First-principles data

According to HSE, Pd at an interstitial site (Pd_i) in BiSbTe3 in P2/m, no. 10 (an ordered alloy) has a distance from the Pd atom to its nearest neighbour, Te (charge 0) of 2.66 Å.